MnPd2 (Pnma) | r²SCAN | mass per unit volume: 9.98 g/cm3 | ΔE vs. competing phases: -14 meV/atom | cohesion energy: 4.26 eV per atom | density of states at the Fermi level: 0.20 per eV per atom
KCr2H5 (Imm2) | r²SCAN | mass per unit volume: 2.63 g/cm3 | cohesion energy: 2.26 eV per atom | density of states at the Fermi level: 0.277 per eV per atom
rhombohedral MoB2 | r²SCAN | mass per unit volume: 7.14 g/cm3 | ΔE vs. competing phases: -51 meV/atom | cohesion energy: 6.45 eV per atom | density of states at the Fermi level: 0.30 per eV per atom; vs expt.: density = 7.12 g/cm³ (rhomb); MoB2 (phase not stated): cohesive energy = 446.1 kcal/mol (derived from formation enthalpy at 298 K)
Cr6CSb2N (Fm-3m), no spin | GGA-PBE | mass per unit volume: 7.95 g/cm3 | cohesion energy: 4.27 eV per atom | density of states at the Fermi level: 1.50 per eV per atom
LiCoVSiO6 (C2) | r²SCAN+U | mass per unit volume: 3.54 g/cm3 | ΔE vs. competing phases: 39 meV/atom
Cr2V7O10 (P-1) | r²SCAN+U | mass per unit volume: 5.28 g/cm3
Ni2SBr2 (P6_3/mmc) | r²SCAN+rVV10 | mass per unit volume: 5.33 g/cm3 | cohesion energy: 3.78 eV per atom
NaIO3 (Pc) | r²SCAN+rVV10 | mass per unit volume: 4.11 g/cm3 | cohesion energy: 3.17 eV per atom; vs expt.: NaIO3 (orthorhombic, Pnma): density = 4.277 g/cm³ (290.65 K)
Li3Rh3In2 (Pn-3m) | r²SCAN | mass per unit volume: 7.80 g/cm3 | ΔE vs. competing phases: -41 meV/atom | cohesion energy: 3.65 eV per atom | density of states at the Fermi level: 0.26 per eV per atom
Ni7O8 (Fm-3m) | r²SCAN+U+rVV10 | mass per unit volume: 6.33 g/cm3 | ΔE vs. competing phases: -8 meV/atom
Li8MgGe (R3m) | GGA-PBE | mass per unit volume: 1.42 g/cm3 | cohesion energy: 1.96 eV per atom | density of states at the Fermi level: 0.27 per eV per atom
Mn5TeO8 (R-3m) | r²SCAN+U | mass per unit volume: 5.03 g/cm3 | ΔE vs. competing phases: 81 meV/atom
K2NaGaH6 (Fm-3m) | r²SCAN | mass per unit volume: 2.25 g/cm3 | ΔE vs. competing phases: 50 meV/atom | cohesion energy: 2.18 eV per atom
Ba2PdO4 (I4/mmm) | r²SCAN | mass per unit volume: 6.78 g/cm3 | cohesion energy: 4.77 eV per atom | density of states at the Fermi level: 0.53 per eV per atom
Fe(OH)2F (Cc) | r²SCAN+U | mass per unit volume: 3.35 g/cm3 | ΔE vs. competing phases: 14 meV/atom
PdSn (P6_3/mmc) | r²SCAN | mass per unit volume: 9.29 g/cm3 | ΔE vs. competing phases: 18 meV/atom | cohesion energy: 4.17 eV per atom | density of states at the Fermi level: 0.45 per eV per atom